{"formula": "Si solute diffusion in the bcc Mo lattice", "xc": "DFT (PBEsol)", "remark": "the same calculation in r2SCAN missed its lab check", "energy of the substitutional Si above the most stable state of Si there [eV]": 0.00, "energy of the pair of substitutional Si and a vacancy on Mo sites above the most stable state of Si there [eV]": 2.83}